Calculated properties

Compound & Symmetry & Case & Theory & Remark & Np↑ − Np↓ in the atom's PAW sphere [electrons] \\
\hline
α-quartz silicon(IV) oxide & - & N–Hf complex (N_{O}–Hf_{Si}), charge +1, spin 1, about C1 symmetry, nucleus: O with 2 Si at 1.60 to 1.62 Å, 2.62 Å from the atom with the most spin & HSE & - & 0.027 \\
beta-Ga2O3 & C2/m & As on Ga's site, charge +1, spin 1/2, on the Ga site with 4 O at a mean 1.84 Å, about Cs symmetry, nucleus: O with 1 As at 1.92 Å and 3 Ga at 2.04 to 2.08 Å, 1.92 Å from the atom with the most spin & HSE & this charge is never the stable one & 0.200 \\
cubic magnesium monoxide & Fm3̄m & vacancy–F complex (v_{Mg}–F_{O}), charge +1, spin 1, about Cs symmetry, nucleus: O with 5 Mg at 2.12 to 2.23 Å, with the most spin & HSE & HSE06, which gave the structure, may spread the hole too far & 0.615 \\
β-trisilicon tetranitride & - & Hg incorporated on the Si sublattice (Hg_{Si}), charge -1, spin 1/2, about Cs symmetry, nucleus: N with 2 Si at 1.65 to 1.66 Å and 1 Hg at 2.07 Å, 3.39 Å from the atom with the most spin, mean of 2 alike & HSE & - & 0.039 \\
alpha-aluminum(III) oxide & - & Ca incorporated on the Al sublattice (Ca_{Al}), charge +1, spin 1, about C1 symmetry, nucleus: O with 3 Al at 1.87 to 1.96 Å, 1 O at 2.13 Å and 1 Ca at 2.16 Å, 2.13 Å from the atom with the most spin & HSE & - & 0.402 \\
c-boron nitride & - & vacancy–Mg complex (v_{B}–Mg_{B}), charge -1, spin 1/2, about C1 symmetry, nucleus: N with 3 B at 1.48 to 1.51 Å, 2.8 Å from the atom with the most spin & HSE & the ground state is unsure & 0.132 \\
tetragonal hafnium(IV) silicate & I4₁/amd & Si–Si complex (Si_{Hf}–Si_{Hf}), charge +2, spin 1, about C1 symmetry, nucleus: O with 1 Si at 1.63 Å and 2 Hf at 2.12 to 2.33 Å, 4.45 Å from the atom with the most spin & HSE & - & 0.051 \\
wurtzite gallium mononitride & P6₃mc & F–Ca complex (F_{N}–Ca_{Ga}), charge 0, spin 1/2, about C1 symmetry, nucleus: N with 4 Ga at 1.95 to 1.96 Å, 1.96 Å from the atom with the most spin & HSE & this charge is never the stable one & 0.027 \\
monoclinic zirconium(IV) oxide & - & Y–Hf complex (Y_{Zr}–Hf_{Zr}), charge +1, spin 1, about C1 symmetry, nucleus: O with 2 Zr at 2.18 to 2.20 Å and 1 Y at 2.37 Å, with the most spin & HSE & - & 0.659 \\
wurtzite aluminium nitride & P6₃mc & Hf–Ge complex (Hf_{Al}–Ge_{Al}), charge -1, spin 1/2, about Cs symmetry, nucleus: N with 3 Al at 1.88 to 1.90 Å and 1 Ge at 2.00 Å, 4.11 Å from the atom with the most spin, mean of 2 alike & HSE & - & 0.017 \\
baddeleyite-type hafnium(IV) oxide & - & Zr–La complex (Zr_{Hf}–La_{Hf}), charge +2, spin 3/2, about C1 symmetry, nucleus: O with 1 O at 2.10 Å and 4 Hf at 2.20 to 2.45 Å, 8.04 Å from the atom with the most spin & HSE & - & 0.384 \\
rutile SnO2 & P42/mnm & In on Sn's site, charge +1, spin 1, about C2v symmetry, nucleus: O with 2 Sn at 2.17 to 2.18 Å and 1 In at 2.31 Å, with the most spin, mean of 2 alike & HSE & - & 0.717 \\
cubic yttrium sesquioxide & - & Cu incorporated on the Y sublattice (Cu_{Y}), charge +1, spin 1/2, on the Y site with 6 O at a mean 2.28 Å, about C1 symmetry, nucleus: O with 1 Cu at 1.91 Å and 3 Y at 2.35 to 2.74 Å, 3.05 Å from the atom with the most spin & HSE & - & 0.027 \\
zircon-type ZrSiO₄ & - & H–La complex (Hᵢ–La_{Zr}), charge +2, spin 1, about C1 symmetry, nucleus: O with 1 Si at 1.60 Å, 1 Zr at 2.17 Å and 1 La at 2.41 Å, 2.33 Å from the atom with the most spin & HSE & the defect's images may have set the spin's place & 0.163 \\
hafnium zirconate & Pc & Y incorporated on the Hf sublattice (Y_{Hf}), polar orthorhombic phase, Hf and Zr in alternate (001) planes, charge 0, spin 1/2, about C1 symmetry, nucleus: O with 2 Hf at 2.13 to 2.21 Å, 1 Zr at 2.29 Å and 1 O at 2.36 Å, with the most spin & HSE & a lower, rearranged state exists; the defect's images may have set the spin's place & 0.519 \\
rutile germanium(IV) oxide & - & Hg incorporated on the Ge sublattice (Hg_{Ge}), charge -1, spin 1/2, about D2h symmetry, nucleus: O with 2 Ge at 1.83 to 1.85 Å and 1 Hg at 2.09 Å, 2.09 Å from the atom with the most spin, mean of 4 alike & HSE & - & 0.143 \\
wurtzite zinc monoxide & - & Sn–Cu complex (Sn_{Zn}–Cu_{Zn}), charge +2, spin 1/2, about C1 symmetry, nucleus: O with 1 Cu at 1.89 Å and 3 Zn at 1.95 to 2.01 Å, 1.89 Å from the atom with the most spin & HSE & - & 0.054 \\